Formula	System	Functional	Remark	¹⁷O quadrupole coupling constant (C_Q) [MHz]	Asymmetry parameter η of the electric field gradient tensor
a-InGaZnO4 obtained at a quenching rate of 270 K ps⁻¹	O atom (bonded to 2 In and 1 Ga; 3.42 Å from the defect) at an O vacancy (charge 0; the missing O was bonded to 1 In, 1 Ga and 1 Zn; nearest metals Ga at 1.6 Å, In at 2.4 Å, Zn at 2.5 Å, Zn at 2.8 Å and In at 3.0 Å)	r2SCAN	such values missed their lab check; a learned potential made the glass; it may ionize in a larger cell	5.44	0.55